{"formula": "cubic aluminum phosphide", "xc": "PBE", "hole mass (harmonic mean over directions) [m_e]": 0.353}
{"formula": "magnesium oxide", "xc": "WC", "hole mass (harmonic mean over directions) [m_e]": 0.845}
{"formula": "rock-salt lithium bromide", "sg": "Fm-3m", "xc": "r²SCAN", "hole mass (harmonic mean over directions) [m_e]": 0.917}
{"formula": "zinc-blende ZnSe", "sg": "F-43m", "observed": "hole mass 0.6 m_e (zincblende, 300 K)", "xc": "AM05+U", "hole mass (harmonic mean over directions) [m_e]": 0.286}
{"formula": "rutile magnesium fluoride", "case": "+1% uniaxial deformation along [001]", "xc": "LAK", "hole mass (harmonic mean over directions) [m_e]": 2.899, "energy relative to the unstrained cell [meV/atom]": 0.491, "uniaxial stress, positive in tension [GPa]": 1.782}
{"formula": "antifluorite sodium selenide", "sg": "Fm-3m", "xc": "PBEsol", "remark": "doubtful", "hole mass (harmonic mean over directions) [m_e]": 0.729}
{"formula": "cubic perovskite rubidium zinc fluoride", "sg": "Pm-3m", "case": "cell parameters taken from KZnF3", "xc": "PBE", "remark": "doubtful", "hole mass (harmonic mean over directions) [m_e]": 1.145}
{"formula": "wurtzite ZnO", "sg": "P63mc", "case": "-0.8% biaxial strain in the (0001) plane", "observed": "unstrained ZnO (wurtzite, P63mc): hole mass 0.59 m_e", "xc": "PBEsol", "hole mass (harmonic mean over directions) [m_e]": 0.391, "energy relative to the unstrained cell [meV/atom]": 1.121, "mean in-plane stress, positive in tension [GPa]": -1.750}
{"formula": "boron nitride", "sg": "F-43m", "case": "-2% (110) biaxial strain", "xc": "WC", "hole mass (harmonic mean over directions) [m_e]": 0.525, "energy relative to the unstrained cell [meV/atom]": 16.06, "mean in-plane stress, positive in tension [GPa]": -22.20}
{"formula": "PtZrGe", "sg": "F-43m", "xc": "GLLB-SC", "hole mass (harmonic mean over directions) [m_e]": 0.369}
{"formula": "delafossite CuRhO2", "sg": "R-3m", "xc": "r²SCAN", "remark": "doubtful", "hole mass (harmonic mean over directions) [m_e]": 2.112}
{"formula": "aluminum nitride", "case": "+2% (0001) biaxial strain", "xc": "GLLB-SC", "hole mass (harmonic mean over directions) [m_e]": 0.674}
{"formula": "NaCl-type calcium selenide", "xc": "optB88-vdW", "hole mass (harmonic mean over directions) [m_e]": 0.396}
{"formula": "SnSiO4", "sg": "I41/amd", "xc": "PBE", "hole mass (harmonic mean over directions) [m_e]": 2.512}
{"formula": "LiBGeSe4", "sg": "I-4", "xc": "r2SCAN+D3(BJ)", "hole mass (harmonic mean over directions) [m_e]": 0.619}
{"formula": "zinc-blende InP", "sg": "F-43m", "observed": "hole mass 0.4 m_e (averaged)", "xc": "mBJ", "hole mass (harmonic mean over directions) [m_e]": 0.245}